First-principles data

A neutral Al vacancy (site 2 of 3) in ScAl3O6 (space group Cm) (30-atom cell) was studied in PBEsol, where its computed largest spacing between adjacent energy levels near the Fermi level equals 4.032 eV and its computed energy gap between occupied and unoccupied states equals 0.000 eV.
Experiment gives Ni (Fm-3m) a mean surface energy of 2.28 J/m² (crystal-vapor). Within PBEsol, hexagonal close-packed Ni(0001) (d_slab = 16.1 Å) is found to have a γ_surf of 2.24 J/m^2.